Computed values

Compound & Symmetry & Case & Method & Volume [Å³ per atom] \\
\hline
RbLiZnS2 & I-4m2 & - & DFT-PBEsol & 20.8 \\
MgCdPt$_{2}$In$_{2}$ & P$\bar{4}$m2 & - & PET-OMAD-S (machine-learned potential) & 21.1 \\
InGa3AsSb3 & Cm & - & DFT (LDA) & 22.7 \\
GeSiC & P3m1 & at 6 GPa & GFN1-xTB (tight binding) & 14.6 \\
SiCO$_{2}$Cl & C2/m & - & SevenNet-0 (machine-learned potential) & 21.8 \\
VAu$_{4}$ & C2/m & - & DFT-r2SCAN & 17.0 \\
Ga$_{4}$CO$_{4}$ & I$\bar{4}$ & - & SCAN & 12.9 \\
LuMgNO & P4/mmm & (110)-plane biaxial strain: +1% & DFT-PBEsol & 11.9 \\